compound; symmetry; system; functional; result
SbFeO3; R3m; uniaxial [0001] strain of -0.75%; DFT (PBE); "directionally averaged hole effective mass (harmonic mean) 1.660 m_0; highest spin moment of any atom 3.731 μ_B; energy difference ΔE with respect to the unstrained lattice 0.279 meV per atom; σ (uniaxial, tension positive) -0.760 GPa"
SnO; -; two-dimensional (2D) nanosheet, +4.8% uniaxial strain along the shortest lattice vector, other dimensions fixed; DFT (PBE); valence band maximum below the vacuum level 5.2 eV